First-principles data

α-cristobalite SiO2(101) with 4.9 Q³ silanols/nm², Si atom (in Cl4HOSi2; bonded to O, Cl and Si, and to O of the surface) of the adsorbed product of the step O-Si(SiCl3)Cl2* + H2O → O-Si(SiCl3)Cl(OH)* + HCl (earlier: Si2Cl6 binds at O-H and loses Cl as HCl; SiCl3 = trichlorosilyl), at a coverage of 0.61/nm² by r2SCAN on r2SCAN+rVV10 geometries (remark: the product may have lower forms) → Bader effective charge of silicon in the ground state 2.55 e, net Bader charge of the core-ionized silicon atom, core-hole charge included 1.96 e, Bader electrons gained by the adsorbate upon core-hole creation (overestimates the charge transfer) 0.22